formula; space group; method; result
monoclinic BAsO3; P2_1/c, No. 14; r2SCAN+rVV10; "rms atomic displacement of boron per Cartesian direction at 0 K 0.056 Å; rms atomic displacement of arsenic per Cartesian direction at 0 K 0.041 Å; rms atomic displacement of oxygen per Cartesian direction at 0 K 0.062 Å"
monoclinic Sr8Pd2Pt; C2/m, No. 12; r²SCAN; "EFG tensor eigenvalue V_zz for Pt -8.10 ×10²¹ V/m²; EFG asymmetry parameter η at the Pt site 0.37"
monoclinic RhAuAl2; Cm, No. 8; r²SCAN; "EFG tensor eigenvalue V_zz for Au 19.5 ×10²¹ V/m²; EFG asymmetry parameter η at the Au site 0.52; Au quadrupolar coupling constant C_Q (absolute value) 257 MHz; highest-frequency Au NQR line 134 MHz"
La8CoRh2Pt; P2/m; r²SCAN; "EFG tensor eigenvalue V_zz for Pt 28.1 ×10²¹ V/m²; EFG asymmetry parameter η at the Pt site 0.81"